Calculated properties

| Crystal | System | Method | Remark | Result |
|---|---|---|---|---|
| (0001) surface of β-Si$_3$N$_4$ terminated by NH$_2$ (6.0 nm⁻²) and NH (6.0 nm⁻²) | etch step (*N)2(*NH)Si(OH) + H2O(g) + NH3(g) → (*N)2Si(OH)2···*NH2 + NH3(g) (H2O adding across the Si-N back bond (to *NH), with NH3 as the proton's relay), cell area 1.50 nm² | HSE06-D3(BJ)//r2SCAN+rVV10 | not checked against measurements | co-adsorption energy of both molecules before reaction (negative if bound) -0.93 eV; reaction energy (from the separated reactants to the separated products) 1.27 eV; reaction energy (from the separated reactants to the separated products, at the best site found) 1.08 eV; reaction energy (from the separated reactants to the adsorbed products, before desorption) 0.82 eV |
| α-quartz SiO$_2$(0001) with 9.7 OH per nm², all in geminal Si(OH)2 pairs | etch step (*O)2SiF2 + HF(g) + NH3(g) → (*O)SiF3 + *OH + NH3(g) (HF breaking the Si-O back bond, with NH3 as the proton's relay), 1.44 nm² supercell | ωB97M-V//r2SCAN+rVV10 with a CCSD(T) cluster correction | not checked against measurements | co-adsorption energy of both molecules before reaction (negative if bound) -1.28 eV; reaction energy (from the separated reactants to the separated products) 0.01 eV; reaction energy (from the separated reactants to the adsorbed products, before desorption) -0.54 eV |
| Ge(111), with one H on each top Ge atom | etch step (*Ge)GeBr3 + HF(g) + H2O(g) → *GeH + GeBr3F(g) + H2O(g) (HF breaking the last Ge-Ge back bond, with H2O as the proton's relay), 1.25 nm² cell | HSE06-D3(BJ)//r2SCAN+rVV10 with a ωB97M-V cluster correction | not checked against measurements | co-adsorption energy of both molecules before reaction (negative if bound) -0.72 eV; reaction energy (from the separated reactants to the separated products) 0.70 eV; reaction energy (from the separated reactants to the adsorbed products, before desorption) 0.07 eV; desorption energy of both gaseous products 0.64 eV |